DFT results

1. lanthanum tantalum oxynitride (LaTaON₂) (space group Fmmm, no. 69), (010) slab, terminated by La₂N₂ over O, from the bulk band edges: hybrid DFT (HSE06) ionization energy 3.0 eV
2. Ba2AgTeO6 (space group I4/m), (101) surface, ending in Ag over O, from the bulk band edges: hybrid DFT (HSE06) ionization energy 4.9 eV
3. Cr2S3 (space group P-31c), (10-10) surface, ending in Cr3S4 over Cr2S4, from the bulk band edges: DFT (r2SCAN) ionization energy 6.2 eV
4. Mo₂ZnO₄ (space group Fd-3m, no. 227), (100) slab, terminated by Mo₂O₄ over Zn, from the bulk band edges: r2SCAN+U ionization energy 4.5 eV
5. AlCuTeS (space group Cc, no. 9), (010) slab, terminated by Cu over TeS, from the bulk band edges: DFT (r2SCAN) ionization energy 5.3 eV
6. Na₄P₄O₈N₄H₄·2H₂O (space group C2/c, no. 15), (100) slab, terminated by half a plane of Na₂H₂ over O, from the bulk band edges: DFT (r2SCAN) ionization energy 5.9 eV
7. V₂CrKO₇ (space group P2/c, no. 13), (100) slab, terminated by half a plane of K over O, from the bulk band edges: r2SCAN+U ionization energy 4.4 eV
8. wurtz-kesterite SnCoLi₂S₄, (010) slab, terminated by S over LiCoS, from the bulk band edges: hybrid DFT (HSE06) ionization energy 6.7 eV
9. wurtzite-derived β-copper(I) gallium oxide, (010) slab, terminated by O over CuGa, from the bulk band edges: hybrid DFT (HSE06) ionization energy 6.7 eV
10. wurtzite gallium monoarsenide, (21-30) slab, terminated by GaAs over GaAs, from the bulk band edges: DFT (r2SCAN) ionization energy 5.0 eV; vs lab value: GaAs (F-43m): ionisation energy 5.47 eV (vacuum-cleaved surface)
11. FePS (space group P2₁/c, no. 14), (010) slab, terminated by PS over 2 Fe, from the bulk band edges: DFT (r2SCAN) ionization energy 5.5 eV
12. cubic lanthanum sesquioxide (space group Ia-3, no. 206), (110) slab, terminated by La₄O₆ over LaO₂, from the bulk band edges: DFT (r2SCAN) ionization energy 4.4 eV
13. YCuS2 (space group Pnma), (101) surface, ending in S over Cu, from the bulk band edges: DFT (r2SCAN) ionization energy 5.5 eV
14. CaSiTeO6 (space group P312), (11-22) surface, ending in O over O, from the bulk band edges: hybrid DFT (HSE06) ionization energy 8.9 eV
15. lanthanum copper oxysulfide (LaCuOS) (space group P4/nmm, no. 129), (100) slab, terminated by LaCuOS over LaCuOS, from the bulk band edges: DFT (r2SCAN) ionization energy 3.8 eV
16. Ba3(BO3)As (space group P63/mmc), (0001) surface, ending in half a plane of As over Ba, from the bulk band edges: hybrid DFT (HSE06) ionization energy 4.8 eV
17. NbNaS₂ (space group P6₃/mmc, no. 194), (10-10) slab, terminated by S over NaNb, from the bulk band edges: hybrid DFT (HSE06) ionization energy 4.5 eV
18. Fe₂GdBaO₅ (space group Pmma, no. 51), (201) slab, terminated by half a plane of Ba over 2 O, from the bulk band edges: r2SCAN+U ionization energy 3.0 eV
19. InMnF₃ (space group P-1, no. 2), (100) slab, terminated by In over F, from the bulk band edges: r2SCAN+U+rVV10 ionization energy 4.9 eV
20. chalcopyrite copper thiogallate, (101) slab, terminated by Cu over S and Cu, from the bulk band edges: DFT (r2SCAN) ionization energy 5.2 eV
21. Cu₂Sr₅O₈ (space group I4/mmm, no. 139), (101) slab, terminated by half a plane of O over 2 Sr, from the bulk band edges: DFT (r2SCAN) ionization energy 5.1 eV
22. VBaN₂ (space group Cmce, no. 64), (021) slab, terminated by VN₂ over BaV, from the bulk band edges: DFT (r2SCAN) ionization energy 3.0 eV
23. Fe₂CsSe₃ (space group Cmcm, no. 63), (130) slab, terminated by Se over Se, from the bulk band edges: r2SCAN+rVV10 ionization energy 5.3 eV
24. scandium orthovanadate (ScVO₄) (space group Cmcm, no. 63), (010) slab, terminated by half a plane of Sc over 2 O, from the bulk band edges: hybrid DFT (HSE06) ionization energy 9.7 eV
25. ZrCu₂Sr₂Se₅ (space group C2/m, no. 12), (31-1) slab, terminated by Cu over SrSe, from the bulk band edges: hybrid DFT (HSE06) ionization energy 4.5 eV
26. ordered Sr₀.₈Ca₀.₂Te (space group I4/mmm, no. 139), (112) slab, terminated by half a plane of CaTe over SrTe, from the bulk band edges: hybrid DFT (HSE06) ionization energy 4.9 eV
27. CuInTeS (space group Cc), (11-1) surface, ending in Te over In, from the bulk band edges: r2SCAN+rVV10 ionization energy 5.0 eV
28. RbMgPO4 (space group Pnma), (001) surface, ending in O over Rb, from the bulk band edges: DFT (r2SCAN) ionization energy 5.7 eV
29. Ta₄Sr₅O₁₅ (space group P-3c1, no. 165), (0001) slab, terminated by Sr over 3 O, from the bulk band edges: DFT (r2SCAN) ionization energy 5.5 eV
30. CdAg₂SiTe₂Se₂ (space group Fmm2, no. 42), (101) slab, terminated by 2 Te over Se, from the bulk band edges: r2SCAN+rVV10 ionization energy 5.2 eV
31. Au₂Cs₃Br₁₁ (space group P2₁/c, no. 14), (010) slab, terminated by Br over Cs, from the bulk band edges: r2SCAN+rVV10 ionization energy 6.3 eV
32. molybdenum dinitride (MoN₂) (space group P-6m2, no. 187), (10-12) slab, terminated by MoN over N, from the bulk band edges: DFT (r2SCAN) ionization energy 4.2 eV